Ga15OsSe40 (space group P1) | r²SCAN+rVV10 (remark: the magnetic order is undecided) | maximum local magnetic moment: 0.46 Bohr magnetons | J_s: 0.01 T | magnetic energy difference ΔE = E_other − E_FM (lowest-energy other order): 0.0 meV per magnetic atom
Cd2MnTe3 (space group P3m1, No. 156) | r²SCAN+rVV10 | maximum local magnetic moment: 4.38 Bohr magnetons | J_s: 0.00 T | magnetic energy difference ΔE = E_other − E_FM (lowest-energy other order): -45 meV per magnetic atom
Ba7Zn8W(CO3)8F16 (space group P1, No. 1) | r²SCAN (remark: the magnetic order is undecided) | maximum local magnetic moment: 1.81 Bohr magnetons | J_s: 0.06 T | magnetic energy difference ΔE = E_other − E_FM (lowest-energy other order): 0.0 meV per magnetic atom
NbSeS (space group P-3m1, No. 164) | r²SCAN+rVV10 (remark: the magnetic order is undecided) | maximum local magnetic moment: 0.45 Bohr magnetons | J_s: 0.15 T | magnitude of the spin polarisation P at the Fermi energy: 65 % | magnetic energy difference ΔE = E_other − E_FM (lowest-energy other order): 1 meV per magnetic atom
Fe5Al6 (space group Immm, No. 71) | r²SCAN | maximum local magnetic moment: 2.47 Bohr magnetons | J_s: 0.00 T | magnitude of the spin polarisation P at the Fermi energy: 0.00 % | magnetic energy difference ΔE = E_other − E_FM (lowest-energy other order): -16 meV per magnetic atom
Nd3Fe3Sc2O12 (space group Ia-3d, No. 230) | r²SCAN+U (remark: 4f moments left out) | maximum local magnetic moment: 3.78 Bohr magnetons | J_s: 0.00 T | magnetic energy difference ΔE = E_other − E_FM (lowest-energy other order): -14 meV per magnetic atom
Tb2CuGe4O12 (space group P-1, No. 2) | r²SCAN (remark: 4f moments left out; the magnetic order is undecided) | maximum local magnetic moment: 0.71 Bohr magnetons | J_s: 0.00 T | magnetic energy difference ΔE = E_other − E_FM (lowest-energy other order): 0.0 meV per magnetic atom
MnNi2 (space group Immm) | r²SCAN | maximum local magnetic moment: 3.50 Bohr magnetons | J_s: 0.00 T | magnitude of the spin polarisation P at the Fermi energy: 0.00 %
HfCo3 (space group Pm-3m) | r²SCAN | maximum local magnetic moment: 1.21 Bohr magnetons | J_s: 0.64 T | magnitude of the spin polarisation P at the Fermi energy: 94 %; vs lab value: HfCo3 (C15, Fd-3m): saturation moment per atom 0.09 μB
Ca3Ni8Pt (space group R-3m, No. 166) | r²SCAN (remark: the magnetic order is undecided) | maximum local magnetic moment: 0.53 Bohr magnetons | J_s: 0.21 T | magnitude of the spin polarisation P at the Fermi energy: 52 % | magnetic energy difference ΔE = E_other − E_FM (lowest-energy other order): 1 meV per magnetic atom
CaCuAs2O7 (space group P21/c) | r²SCAN | maximum local magnetic moment: 0.70 Bohr magnetons | J_s: 0.00 T | magnetic energy difference ΔE = E_other − E_FM (lowest-energy other order): -1 meV per magnetic atom
hetaerolite (zinc manganite) | r²SCAN+U | maximum local magnetic moment: 3.33 Bohr magnetons | J_s: 0.00 T | magnetic energy difference ΔE = E_other − E_FM (lowest-energy other order): -44 meV per magnetic atom
SrCrTeO6 (space group C2, No. 5) | r²SCAN+U | maximum local magnetic moment: 1.68 Bohr magnetons | J_s: 0.00 T | magnetic energy difference ΔE = E_other − E_FM (lowest-energy other order): -2 meV per magnetic atom
Li5Mn2Fe3O10 (space group P-1, No. 2) | r²SCAN+U | maximum local magnetic moment: 3.97 Bohr magnetons | J_s: 0.00 T | magnetic energy difference ΔE = E_other − E_FM (lowest-energy other order): -79 meV per magnetic atom
TaFeSi2 (space group Immm) | r²SCAN | maximum local magnetic moment: 1.18 Bohr magnetons | J_s: 0.00 T | magnitude of the spin polarisation P at the Fermi energy: 0.00 % | magnetic energy difference ΔE = E_other − E_FM (lowest-energy other order): -33 meV per magnetic atom
Y2In (space group Pnma, No. 62) | r²SCAN | maximum local magnetic moment: 0.25 Bohr magnetons | J_s: 0.12 T | magnitude of the spin polarisation P at the Fermi energy: 45 % | magnetic energy difference ΔE = E_other − E_FM (lowest-energy other order): 5 meV per magnetic atom